Compound	System	Method	Remark	Result
Ni(CO)4* → Ni(CO)3* + CO* step on a mixed Al/Ni-terminated NiAl(110) slab carrying 10.7 co-adsorbed H per nm²	A = 0.94 nm²	harmonic transition-state theory on rev-vdW-DF2	this method missed its lab check on clean surfaces' barriers; the layer rearranges into a higher form than its reference, and a lower one may exist; the saddle has no imaginary mode on a rigid slab; may be too fast, as any rise to the separated fragments isn't counted	log10 of the forward rate constant in s⁻¹ (200 °C) 6.4; log10 of the forward rate constant in s⁻¹ (300 °C) 7.4; log10 of the forward rate constant in s⁻¹ (400 °C) 8.1
the reaction HCHO* → CH2* + O* on Ru(0001) precovered with 1.3 cod per nm²	1.59 nm² cell, cod: 1,5-cyclooctadiene	harmonic transition-state theory on rev-vdW-DF2	this method missed its lab check on clean surfaces' barriers	log10 of the forward rate constant in s⁻¹ (200 °C) 4.7; log10 of the forward rate constant in s⁻¹ (300 °C) 6.2; log10 of the forward rate constant in s⁻¹ (400 °C) 7.3; log10 of the backward rate constant in s⁻¹ (300 °C, per site at unit coverages) -3.6
reaction Ir(EtCp)(cod)* → Ir(cyclo[C(CHCH3)CHCHCHCH])(cod)* + H* on Ir(211) precovered with 7.7 O per nm²	1.82 nm² cell, cod: 1,5-cyclooctadiene	harmonic transition-state theory on RPBE//rev-vdW-DF2	may be too fast, as any rise to the separated fragments isn't counted	log10 of the forward rate constant in s⁻¹ (200 °C) 0.5; log10 of the forward rate constant in s⁻¹ (300 °C) 2.7; log10 of the forward rate constant in s⁻¹ (400 °C) 4.2
SiH(CH3)3* dissociation into SiH(CH3)2* and CH3* on I-precovered Mo(110) (5.3 I/nm²)	A = 1.12 nm²	harmonic transition-state theory on RPBE//rev-vdW-DF2	the barrier may be too high, as the path starts above the reactants' lowest state; the layer rearranges into a higher form than its reference, and a lower one may exist; only an estimate, as no saddle converged; may be too fast, as any rise to the separated fragments isn't counted; the reactant is unbound in this method, so this means little	log10 of the forward rate constant in s⁻¹ (200 °C) -16.1; log10 of the forward rate constant in s⁻¹ (300 °C) -11.7; log10 of the forward rate constant in s⁻¹ (400 °C) -8.5
reaction Al(CH3CH(CH2)CH3)(dmap)* → Al(CH3CH(CH2)CH3)* + dmap* on Al/Cu-terminated θ-CuAl2(101)	dmap: 1-dimethylamino-2-propoxide	harmonic transition-state theory on r²SCAN+rVV10//rev-vdW-DF2	the same calculation in rev-vdW-DF2 missed its lab check on barriers	log10 of the forward rate constant in s⁻¹ (200 °C) -1.3; log10 of the forward rate constant in s⁻¹ (300 °C) 1.3; log10 of the forward rate constant in s⁻¹ (400 °C) 3.2; log10 of the backward rate constant in s⁻¹ (300 °C, per site at unit coverages) 5.5
dissociation of adsorbed CH3CH into adsorbed CH2CH and H on Rh(100)	-	harmonic transition-state theory on r²SCAN+rVV10//rev-vdW-DF2	the same calculation in rev-vdW-DF2 missed its lab check on barriers	log10 of the forward rate constant in s⁻¹ (200 °C) 8.1; log10 of the forward rate constant in s⁻¹ (300 °C) 8.9; log10 of the forward rate constant in s⁻¹ (400 °C) 9.4; log10 of the backward rate constant in s⁻¹ (300 °C, per site at unit coverages) 5.1